DFT results

ωB97M(2)//PBE0-D3(BJ) gives the gas-phase reaction BiH2(NiPr2) → BiH2 + NiPr2 (remark: not checked against measurements) an enthalpy of bond dissociation at 298 K of 162.1 kJ mol⁻¹.
r2SCAN-D4//PBE0-D3(BJ) predicts that the gas-phase reaction WO2(OEt)2 → WO2(OEt) + OEt (remark: not checked against measurements) has an enthalpy of bond dissociation at 298 K of 433.9 kJ mol⁻¹.